Computed values

formula	space group	case	functional	remark	result
GaO3Sc	C2/m	-	DFT-HSE06	-	calculated smallest direct gap 5.104 eV
AlGa2InO6	R3	-	SevenNet-l3i5 (machine-learned potential)	-	volume 10.5 Å³/atom
FeNi	C2/m	(0 0 1) surface, 8.5-Å-thick slab	DFT-PBEsol	-	net magnetic moment 1.70 μB/atom
CoNiSi4	R-3m	Ge_Si defect (10-fold site), 1-in-16 replacement	DFT-PBE	-	lattice constant a 3.818 Å; lattice constant c 18.75 Å; mean distance from the doped site to its 10 nearest neighbours 2.572 Å; change in volume per atom 1.244 %
HfNi2Si2	I4/mmm	Sc_Hf defect, 1-in-5 replacement	DFT-PBE	-	lattice constant a 3.766 Å; lattice constant c 9.664 Å; mean distance from the doped site to its 16 nearest neighbours 2.986 Å; change in volume per atom 0.448 %
InLuNi2Y	Amm2	-	DFT-PBEsol	-	formation energy -0.56 eV/atom
ε-dititanium nitride	-	V_N^0 defect, Ti-rich environment, 24 atoms per supercell	DFT (LDA)	doubtful: it includes the strain energy of another functional's geometry	formation energy 0.38 eV
F2LuSe2Y	R-3m	(11-20) surface, 4.0-Å-thick slab	DFT-PBE	-	surface energy 0.37 J/m2
AsGa5N4	Cm	-	DFT-PBE	-	density of states within about 0.4 eV of the Fermi level 0.052 states/eV per atom
Pt2SSe3	P3m1	-	DFT-r2SCAN	-	density of states within about 0.4 eV of the Fermi level 0.186 states/eV per atom
AsGePSn	Cm	Ge_i^0 defect, 36-atom supercell	DFT-PBEsol	-	largest shift of a host atom 1.007 Å
GeSbZr	P4/nmm	Zr_i^0 defect, 24-atom host supercell, chemical potentials taken from the elemental phases	DFT (LDA)	-	formation energy 1.84 eV
corundum-type titanium(III) oxide	R-3c	(10-11) surface, 4.2-Å-thick slab	BLYP	doubtful: it includes the strain energy of another functional's geometry	surface energy 1.24 J/m2
In4N2PAs	I-42m	neutral As-on-P antisite, 32-atom cell, from the pure elements	DFT-r2SCAN	-	formation energy 0.19 eV
C7Si	Amm2	-	GFN1-xTB (tight binding)	-	calculated band gap 3.96 eV
cesium hexachlorogermanate (Cs2GeCl6)	Fm-3m	(1 1 1) surface, 5.9-Å-thick slab	PW91	-	ionization energy 6.61 eV
HgSeTe2Zn2	P3m1	V_Zn^0 defect (next to 3 Se and 1 Te), 24-atom host supercell, chemical potentials taken from the elemental phases	revPBE	doubtful: it includes the strain energy of another functional's geometry	formation energy 1.78 eV
Ge2Ni6P	P-62m	-	MACE-MPA-0 (machine-learned potential)	-	formation energy -0.40 eV/atom
CaO4Pd3	Pm-3n	H_O defect, 1-in-16 replacement	DFT-PBEsol	-	density of states within about 0.4 eV of the Fermi level 0.263 states/eV per atom
BiSbSTe2	R3m	As substituting for Te (next to 3 Bi and 3 S), under +1% of biaxial strain in the (0001) plane, 1 in 14	PBE+D3	-	calculated widest gap near the Fermi level 0.383 eV; calculated gap between filled and empty levels 0.000 eV
Al2As5GaIn2	Cm	(0 1 0) surface, 4.1-Å-thick slab	PW91	-	electron affinity 3.53 eV
rhombohedral germanium telluride	-	(11-20) surface, 4.2-Å-thick slab	DFT-r2SCAN	-	calculated smallest direct gap 0.852 eV
IrO4Ti	Cmmm	(0 1 0) surface, 6.5-Å-thick slab	DFT-PBE	-	work function 6.06 eV
cadmium metagermanate (CdGeO3)	R-3c	(11-20) surface, 10.6-Å-thick slab	HSE06@PBE	doubtful: the cells may differ in a second way, such as a distortion that only some of them made, so their differences needn't come from the stated change	calculated smallest direct gap 2.570 eV